Calculated properties

LAK gives a substitutional hafnium impurity at the zirconium site in Ni4ZnZr [F-43m, #216] (sublattice concentration 1/4) an electronic density of states near the Fermi level (within about 0.4 eV) of 0.650 states/eV per atom.
DFT (PBEsol) predicts that a neutral arsenic-site vacancy (site 5 of 5) in As5Ga6P [P3m1, #156] (36-atom supercell, elemental reference states) has a formation enthalpy of 3.02 eV.
optB88-vdW predicts that a neutral Ta vacancy in TaMoS4 [P-6m2] (24-atom cell, from the pure elements) (remark: doubtful: it includes the strain energy of another functional's geometry) has a formation enthalpy of 5.04 eV.
DFT (PBEsol) predicts that MgAl2O4 (magnesium aluminate) [R3m, #160] has an a of 5.704 angstrom and a c-axis length of 14.09 angstrom.
PBE0@PBE gives an α-potassium bifluoride(100) slab [I4/mcm, #140] (14.0 Å thick layer) an electron affinity χ of 0.68 eV.
PBE+D3(BJ) predicts that a substitutional indium impurity at the silicon site in alpha-ThSi2-type lanthanum disilicide (sublattice concentration 1/20) (remark: doubtful: it includes the strain energy of another functional's geometry) has a substitution energy E_sub of 0.69 eV.
DFT (PBE) gives a substitutional vanadium impurity at the titanium site in rocksalt titanium nitride [Fm-3m, #225] (sublattice concentration 1/16) (remark: doubtful) a substitution energy E_sub of 1.51 eV.
DFT (PBEsol) gives Pb3SSe4Sn2 [Cm, #8] a computed energy gap between occupied and unoccupied states of 0.016 eV.
DFT (PBEsol) gives the (110) surface of MnZn [Pm-3m] (10.4 Å film) an electron work function of 4.75 eV.
DFT-LDA predicts that a substitutional chlorine impurity at the tellurium site (site 3 of 3) in BiTe (bismuth monotelluride) [P-3m1, #164] (sublattice concentration 1/18) has a computed energy gap between occupied and unoccupied states of 0.000 eV.
DFT (PBE) predicts that a neutral oxygen-site vacancy (next to 2 Li, 1 Ni and 1 W) in Li2NiO8W2 [P-1, #2] (26-atom supercell, elemental reference states) has a formation enthalpy of 4.59 eV.
PBE+D3 predicts that an ordered Sn0.5Si0.5O2(110) slab [C2221, #20] (15.3 Å thick layer) has an electron affinity χ of 5.90 eV.